First-principles data

Compound & Space group & Case & Theory & Surface energy γ [J/m^2] \\
\hline
CaAs$_2$ & P2$_1$/m & (0 1 0) facet, 3.8 Å thick film & SevenNet-0 (machine-learned potential) & 0.4 \\